Simulation summary

Crystal  Functional  Remark  Log10 of the forward rate constant in s⁻¹ (200 °C)  Log10 of the forward rate constant in s⁻¹ (300 °C)  Log10 of the forward rate constant in s⁻¹ (400 °C)  Log10 of the backward rate constant in s⁻¹ (300 °C, per site at unit coverages)
reaction AlH₃F* → AlH₂F* + H* on Al-terminated D023-ZrAl₃(110)  harmonic transition-state theory on RPBE//rev-vdW-DF2  the saddle is mainly another motion than the bond's breaking  12.8  12.8  12.8  9.4